Computed values

PBEsol+DMFT gives half-Heusler RhScTe (biaxially strained by +0.75% in the (001) plane) a largest lasting moment of a d shell in the paramagnet of 0.015 μB and a largest instantaneous moment of a d shell of 1.104 μB.
PET-OMat-S (machine-learned potential) predicts that WRuCoNi (space group Pmmm) (+1% biaxial strain in the (001) plane) has a volume of 12.8 Å³ per atom.
r²SCAN predicts that SiSn (space group P-6m2) (at 1 GPa) (remark: without LO-TO splitting) has a highest zone-center phonon frequency of 450 cm⁻¹.
LDA predicts that 1T-SiTe₂ (space group P-3m1, #164) (+2% strain along [11-20], no Poisson relaxation) (remark: doubtful) has a density of states within about 0.2 eV of the Fermi level of 0.494 states/eV per atom.
MACE-MPA-0 (machine-learned potential) gives ordered InGaS₂.₅Se₀.₅ (space group C2, #5) (-1.5% [100] uniaxial strain) a volume of 21.2 Å³ per atom.
PET-OMAD-S (machine-learned potential) gives CsN₃ (space group R-3m, #166) a volume of 27.0 Å³ per atom.
PBEsol predicts that CoIr₃Sb₄Te₄ (space group R3, #146) has a formation energy of -0.37 eV per atom.
LDA+SOC predicts that ordered PbGe₃.₅Si₀.₅ (space group Cm, #8) has a calculated band gap of 0.00 eV.
r²SCAN gives orthorhombic SSn (space group Pnma, #62) (-2.25% [010] uniaxial strain) (remark: without LO-TO splitting) a highest zone-center phonon frequency of 297 cm⁻¹.
r²SCAN gives C₄TaWZr₂ (space group P2/m, #10) a density of states within about 0.2 eV of the Fermi level of 0.291 states/eV per atom.
PET-OMat-S (machine-learned potential) predicts that In₂S (space group C2/m, #12) has a lowest optical phonon at the zone centre (negative if imaginary) of 32.90 cm⁻¹.
r²SCAN+D3(BJ)-ATM gives AgGaGeS₃Se (space group P1, #1) a mean electronic relative permittivity of 6.063 and a long-wavelength refractive index (mean over directions) of 2.462.
r²SCAN+rVV10 predicts that PbGe2Si2 (space group R3m) (on the lattice of SnGe2Si2) has a density of states within about 0.2 eV of the Fermi level of 0.054 states/eV per atom.
SCAN gives SSe₅Sn₂Te (space group Cm, #8) a hole mass (harmonic mean over directions) of 0.646 m_e.
r²SCAN+rVV10 predicts that ordered Sn₀.₂₅Ge₀.₇₅S (space group Pm, #6) has a lowest optical phonon at the zone centre (negative if imaginary) of 44.91 cm⁻¹.
PBEsol gives LaYSc2Au4Al4 (space group C2/m) (on the lattice of LaYSc2Au4Ga4) a lowest optical phonon at the zone centre (negative if imaginary) of 56.12 cm⁻¹.
r²SCAN predicts that V4CN (space group C2/m) has a density of states within about 0.2 eV of the Fermi level of 0.568 states/eV per atom, a Drude plasma energy (mean over directions) of 4.190 eV and a resistivity times mean free path, ρλ (mean over directions) of 11.02 10⁻¹⁶ Ω m².
PET-OMat-S (machine-learned potential) gives ordered KNa₀.₅Li₀.₅ZnTe₂ (space group C222, #21) a transverse speed of sound in a polycrystal of 1.220 km/s and an elastic Debye temperature of 130.0 K.
HSE06 predicts that ordered InI₀.₅Br₀.₅ (space group C2/m, #12) (remark: doubtful: it includes the strain energy of another functional's geometry) has a formation energy of -0.60 eV per atom.
r²SCAN predicts that CdMgO₃Zn (space group P-3m1, #164) has a volume of 10.7 Å³ per atom.
r²SCAN gives In₃N₇Sc₄ (space group R3m, #160) (remark: without LO-TO splitting) a highest zone-center phonon frequency of 645 cm⁻¹.
r²SCAN gives Al₂GeN₄Zn (space group I-42m, #121) a static dielectric constant of 8.8.
r²SCAN+D3(BJ) gives ordered VI₀.₂₅Br₁.₇₅ (space group P3m1, #156) (remark: not the ground state) a mean electron effective mass of 1.22 electron masses.
r²SCAN+SOC gives BaSr2Zn (space group I4/mmm) a calculated band gap of 0.00 eV.